DFT results

Q: What does r2SCAN give for tetragonal HfNb2Au (P4mm, no. 99)?
A: The Hf 5d partial density of states at the Fermi level per eV per Hf atom is 0.78, the Nb 4d partial density of states at the Fermi level per eV per Nb atom is 0.92 and the Au 5d partial density of states at the Fermi level per eV per Au atom is 0.16.

Task: estimate the r2SCAN+rVV10 result for monoclinic Y5SbSe5 (C2/m, no. 12).
Answer: Sb-site Vzz 0.93 ×10²¹ V/m², EFG asymmetry (Sb) 0.83, absolute value of the nuclear quadrupole coupling constant of antimony 12.2 MHz and highest Sb NQR frequency 3.32 MHz

Task: estimate the HSE06 result for monoclinic BaV2TeO8 (C2/m, no. 12).
Answer: calculated electronic band gap 2.54 eV

Task: estimate the r2SCAN result for monoclinic Y2Mg3Zn2 (C2/m, no. 12).
Answer: Y-site Vzz 2.15 ×10²¹ V/m², EFG asymmetry (Y) 0.21, Zn-site Vzz 2.50 ×10²¹ V/m², EFG asymmetry (Zn) 0.44, absolute value of the nuclear quadrupole coupling constant of zinc 7.38 MHz and highest Zn NQR frequency 2.14 MHz

Q: What does r2SCAN shifted to the HSE06 gap give for orthorhombic SrCaSn2O6 (Pmn21, no. 31)?
A: The threshold energy for direct absorption of 1 per micrometer is 4.20 eV, the calculated energy difference ΔE (absorption onset minus band gap) is 0.37 eV, the threshold energy for direct absorption of 10 per micrometer is 4.68 eV, the direct optical absorption coefficient α at λ = 589 nm is 0.00 per μm and the ideal solar cell efficiency for a 0.5 μm thick absorber with direct absorption only is 0.0 %.

Task: estimate the r2SCAN result for rhombohedral Y8Si3SeS4 (R-3m, no. 166).
Answer: formation enthalpy -1.77 eV/atom

Task: estimate the r2SCAN result for orthorhombic SrAuScS3 (Pnma, no. 62).
Answer: E above hull 105 meV/atom, cohesive energy Ec 4.70 eV/atom, theoretical density 5.43 g/cm³ and DFT+SOC formation energy -1.681 eV/atom

Task: estimate the r2SCAN result for CoAgAl2 (P4/mmm).
Answer: mean atomic volume 13.8 Å^3/atom